- V5W3 in Cmmm: HSE formation energy per atom -0.1 eV per atom
- In2Mg6N in Fm-3m, #225, (111) slab, 20.4 Å thick film: HSE (remark: doubtful: it includes the strain energy of another functional's geometry) surface formation energy 0.6 J/m^2